Calculated properties

We ran PBEsol (partly with r2SCAN force constants) + T-matrix and Boltzmann transport on the O vacancy in ZnInGaO4 (R3m) (ordered crystal model, O site in a 3 Ga/1 Zn coordination shell, defect charge q = +2, N_def = 1×10^20 cm^-3, phonon-electron scattering omitted) (remark: the same calculation in r2SCAN missed its lab check on dopants that give free carriers; the defect's scattering is probably a little low; the change in the bonds probably reaches beyond the atoms calculated; the real, disordered material conducts heat much less well; a lower structure may have been missed; this charge state may not be the stable one) and found that its mean defect-induced phonon scattering rate at 1.5 THz is 2.5 ns⁻¹.
We ran PBEsol on lateral S diffusion within the coincidence-lattice interface of Rh(111) on N-terminated TiN(111) (16:13 surface unit cells, twist angle 13.9°, in-plane strain in TiN of -0.4% and -0.4%) (remark: the same calculation in r2SCAN missed its lab check; an idealized interface) and found that its relative energy of substitutional S, referenced to the most stable S state there is 0.00 eV and its energy of the S_Rh–V_Rh pair relative to the most stable S state there is 0.53 eV.
When the gas-phase abstraction TS for Ga(C2H5)3 + O → Ga(C2H4)(C2H5)2 + OH (along the triplet reaction path) is calculated with ωB97X-D3(BJ), the C···H separation in the bond undergoing cleavage is 1.26 Å, the Mayer bond index of the breaking C···H bond is 0.65, the bond-forming O···H distance is 1.31 Å and the O–H Mayer bond order (forming bond) is 0.35.
We ran r2SCAN on r2SCAN+rVV10 geometries on intact adsorbed TaCl5 on α-cristobalite SiO2(101) with 4.9 F per nm² (coverage 0.61 per nm²) and found that its adsorbate-induced vacuum level shift relative to the adsorbate-free surface is -0.04 eV.